Crystal; Symmetry; System; Functional; Remark; Result
orthorhombic CuGaS2; Pmn21, orthorhombic; Ge_Ga center, with 25% germanium; PBEsol+D3(BJ)+SOC; doubtful; mean density of states in a window of roughly ±0.4 eV centred on EF 0.214 states/eV per atom
trigonal Si4GeC3; P3m1, trigonal; -; rev-vdW-DF2; -; mean density of states in a window of roughly ±0.4 eV centred on EF 0.208 states/eV per atom
CoPt2NiSi2; R3m; (11-20) surface, 7.7 Å film; GGA-PBEsol; -; computed band gap 0.00 eV
tetragonal Hf2ZrCN2; I4/mmm, tetragonal; -; GGA-PBEsol; -; mean density of states in a window of roughly ±0.4 eV centred on EF 0.235 states/eV per atom
monoclinic ordered Al0.5Ga0.5As0.5Sb0.5; Pm, monoclinic; -; GGA-PBE; -; "crystallographic density Dx 4.532 g/cm^3; mean nearest-neighbour (NN) spacing 2.542 angstrom; lattice parameter a 7.327 angstrom; lattice constant b 4.239 angstrom; unit-cell edge length c 7.337 angstrom; interaxial angle β in the conventional cell 109.3 degrees"
CdNi3O4; -; sheet; GGA-PBEsol; -; computed band gap 0.00 eV
LaB6; Pm-3m; Sr substituting for La, 1 in 8; GGA-PBEsol; -; substitutional energy 0.86 eV
La2BiAlO6; R-3; -; SevenNet-0 (machine-learned potential); -; volume 14.3 Å^3/atom
TaNbN; P3m1; Se substituting for N, 1 in 9; GGA-PBEsol; -; "lattice parameter a 3.132 angstrom; unit-cell edge length c 4.891 angstrom; average of the 6 shortest interatomic distances from the doping site 2.448 angstrom; change in average atomic volume 3.929 %"
CsCl-type FeRh; -; (110) surface, d_slab = 6.3 Å; RPBE; -; vacuum work function 4.52 eV
monoclinic ordered Ge0.5Si0.5O2; P21/c, monoclinic; neutral V_O center (next to 1 Ge and 2 Si), 36 atoms/cell; GGA-PBEsol; -; "mean radial displacement of the defect's first coordination shell (positive outward) -0.035 angstrom; largest displacement magnitude among host-lattice atoms 0.307 angstrom"
orthorhombic ordered Sn0.5Si0.125Ge0.375O2; Pmm2, orthorhombic; -; MACE-MPA-0+D3(BJ) (machine-learned potential); -; formation energy from the elements -1.97 eV per atom
rhombohedral ordered Si0.5Sn0.5; R-3m, rhombohedral; (11-20) surface, d_slab = 8.5 Å, hydrogen termination; PW91; -; conduction band minimum below the vacuum level 3.61 eV
tetragonal LiSbTe2; P-421m, tetragonal; (100) surface, d_slab = 14.6 Å; GGA-PBEsol; -; "mean nearest-neighbour (NN) spacing 2.881 angstrom; separation of the film's two opposite outermost atomic planes 13.32 angstrom; min. internuclear distance 2.826 angstrom"
Heusler TiFe2Sn; -; Co_Fe center, with 25% cobalt; GGA-PBEsol; -; "mean density of states in a window of roughly ±0.4 eV centred on EF 0.518 states/eV per atom; cell spin magnetic moment 0.984 μB; largest atomic spin magnetic moment 0.704 μB"
BaCuInH6; F-43m; (110) surface, 8.1 Å film; GGA-PBE; -; vacuum work function 3.74 eV
TiNi2Al3; P-3m1; neutral Al vacancy (next to 6 Al and 6 Ni), 24-atom cell, from the pure elements; GGA-PBE; -; E_form 1.86 eV
fcc ScH2; -; (110) surface, d_slab = 10.0 Å; r2SCAN meta-GGA; -; "separation of the film's two opposite outermost atomic planes 8.687 angstrom; min. internuclear distance 1.951 angstrom"
monoclinic ordered Pb3Sn2Se0.5S1.5Te3; C2, monoclinic; -; MACE-MPA-0 (machine-learned potential); -; formation energy from the elements -0.40 eV per atom
rhombohedral Si2CGe; R3m, rhombohedral; P_C center, site fraction 1/7; GGA-PBE; -; "lattice parameter a 3.568 angstrom; average of the 4 shortest interatomic distances from the doping site 2.409 angstrom"
CdHgZnTe3; Imm2; -; PET-MAD-S 1.6 (machine-learned potential); -; minimum optical phonon frequency ω_min at the Γ point (imaginary modes negative) 26.99 cm-1
trigonal ZrMoCN; P3m1, trigonal; (11-20) surface, d_slab = 9.0 Å; DFT-LDA; -; computed band gap 0.00 eV
rhombohedral Al2CS; R3m, rhombohedral; -; GGA-PBEsol; -; "directionally averaged hole effective mass (harmonic mean) 0.481 m_e; arithmetic mean of the Voigt and Reuss shear moduli 59.38 GPa; E_VRH 148.3 GPa; elastic constant C11 223.5 GPa; elastic constant C12 67.22 GPa"
CuPt-ordered InSb0.5As0.5; -; (11-20) surface, d_slab = 6.7 Å; WC; -; IP 4.68 eV